Within r²SCAN+rVV10, a surface Hf atom (bonded to 5 O and N, and to O of the adsorbate; 1.2 Å below the adsorbate-free surface's top heavy atom) beside reacted CoCp(CO)2 (turned into C7H7CoNO2 (with NH2 from the slab, on Hf)) on aminated monoclinic HfO2(001), with 3.8 bridging NH2 and 3.8 bridging OH per nm² (coverage 0.95 per nm²) (remark: the surface is metastable, as it has a lower form; other products may be lower) is found to have a minimum Hf–O bond length of 2.00 angstrom, a longest Hf-O bond distance of 2.24 angstrom, a length of the Hf–N bond of 2.22 angstrom and a distance from surface Hf to the bonded O atom of the adsorbate of 2.41 angstrom.